Simulation summary

r2SCAN+rVV10 predicts that a neutral vacant C site (Va_C) (site 3 of 3) in monoclinic Ti6C5F (#12) (supercell of 36 atoms) has an average DOS within approximately ±0.4 eV of the Fermi level of 0.317 states/eV per atom.

LDA predicts that tetragonal MgZr2In (#123) has an average DOS within approximately ±0.4 eV of the Fermi level of 0.855 states/eV per atom.